Computed values

With r2SCAN meta-GGA, we obtain for a Mo_Pt center (next to 3 Pt and 3 Te) in mitrofanovite Pt3Te4 (1 of 12 replaced) a unit cell dimension a of 4.011 Å, a cell parameter along the c axis of 37.46 Å, a mean distance between the dopant and its 6 nearest neighbours of 2.691 Å and a ΔV/V (per-atom volumes) of 1.495 %. With HSE06 hybrid DFT, we obtain for the (100) surface of SrRh2As2 (I4/mmm) (4.0 Å film) a work function Φ of 4.59 eV. Calculations on a 2D sheet of PtVMoSe6 (platinum vanadium molybdenum selenide) (#8) (2-layer) with r2SCAN+rVV10 yield a nearest-neighbor distance averaged over all atoms of 2.481 Å, a distance between the outermost atomic planes of 9.385 Å and an average interlayer spacing of 5.832 Å. With r2SCAN meta-GGA, we obtain for the (11-20) surface of SrMgPd4Sn2 (R-3m) (6.8 Å film) a work function Φ of 3.91 eV. With r2SCAN meta-GGA, we obtain for a neutral Sc_Ru center in Sc3Ru3Ge2Si (#189) (27-site supercell, all Δμ = 0 relative to the elemental phases) an E_f of 1.40 eV. With r2SCAN meta-GGA, we obtain for ZrSe2Br2 (#2) a hole conductivity effective mass (directional harmonic mean) of 1.708 m_0. With HSE06 hybrid DFT, we obtain for a (0 0 1) slab of Ti2Nb3N5 (titanium niobium nitride) (#12) (film thickness 14.5 Å) a computed VBM–CBM gap of 0.00 eV. Calculations on a Mn_W center in trirutile WV2O6 (1 of 4 replaced) with r2SCAN meta-GGA yield a mean density of states in a window of roughly ±0.4 eV centred on EF of 0.362 states/eV per atom, a spin polarisation in the vicinity of the Fermi level of 99.31 %, a M_tot per cell of 17 μ_B and a maximum site-projected spin moment of 3.752 μ_B.